Simulation summary

SrMnO2 in P3121
functional: r²SCAN+U
largest atomic magnetic moment: 3.83 μ_B
saturation magnetisation μ_0M_s: 0.00 T
energy gain of the FM state over the most stable alternative spin configuration: -84 meV per magnetic atom

K2Al2V2O9 in P-3m1
functional: r²SCAN+U
ΔH_f: -2.7 eV/atom

HgSO4 in Cmcm
functional: r²SCANh
magnetic moment: 0.0 μ_B/atom

URhPtGaGe in P4/nmm, no. 129
functional: DFT-r2SCAN
cell volume per atom: 18 Å³ per atom